Calculated properties

Compound & Symmetry & Functional & Result \\
\hline
CrBa$_2$N$_3$ & P$\bar{1}$, triclinic & DFT-r2SCAN & elastic constant C$_{44}$ 44.9 GPa; elastic constant C$_{55}$ 39.0 GPa; elastic constant C$_{66}$ 21.1 GPa; elastic constant C$_{14}$ 2.7 GPa; elastic constant C$_{15}$ -2.5 GPa; elastic constant C$_{16}$ -6.7 GPa \\
MgAg2 & Cmcm & DFT-r2SCAN & elastic constant C$_{44}$ 10.2 GPa; elastic constant C$_{55}$ 29.9 GPa; elastic constant C$_{66}$ 28.0 GPa \\
Fe2NiPt6 & Fmmm & DFT-r2SCAN & elastic constant C$_{11}$ 329 GPa; elastic constant C$_{12}$ 196 GPa; elastic constant C$_{13}$ 204 GPa; elastic constant C$_{22}$ 320 GPa; elastic constant C$_{23}$ 190 GPa; elastic constant C$_{33}$ 330 GPa \\
C$_5$H$_6$N$_4$ & P$\bar{1}$, triclinic & r2SCAN+rVV10 & elastic constant C$_{11}$ 27.0 GPa; elastic constant C$_{12}$ 11.8 GPa; elastic constant C$_{13}$ 7.6 GPa; elastic constant C$_{22}$ 17.9 GPa; elastic constant C$_{23}$ 6.9 GPa; elastic constant C$_{33}$ 53.5 GPa \\